First-principles data

According to r²SCAN+rVV10, a surface Co atom (bonded to H and 9 Co, and to B of the adsorbate; 0.1 Å above the adsorbate-free surface's top heavy atom; one of 2 alike) beside the adsorbed product of the step BH3 → BH2* + H* on bare Co(0001) (coverage 1.19 per nm²) (remark: the product may have lower forms) has a d(Co–H) of 1.74 angstrom, a Co-Co bond length (min) of 2.44 angstrom, a maximum Co–Co bond length of 2.50 angstrom and a d(Co–B_ads) of 2.13 angstrom.